compound & case & method & remark & Mo d-band center (minority spin, in the conduction band) relative to the valence band maximum [eV] & bottom of the minority-spin molybdenum d level in the conduction band above the valence band edge [eV] & top of the minority-spin Mo d-derived conduction-band states, measured from the valence band maximum [eV] & filling fraction of the minority-spin Mo d level resonant with the conduction band [%] & fraction on the molybdenum atom of the minority-spin Mo d level in the conduction band [%] \\
\hline
MgZnO2 (Pmc2₁) with Mo replacing 3.12% of the Zn atoms, a dopant density of 6.6×10²⁰ cm⁻³ & ordered alloy, periodic array of neutral dopants, at the undoped r2SCAN lattice, site symmetry 1, no spin-orbit coupling & r²SCAN & not checked against measurements; another form is close in energy, and other methods may prefer it & 4.71 & 4.25 & 6.17 & 0.0 & 62 \\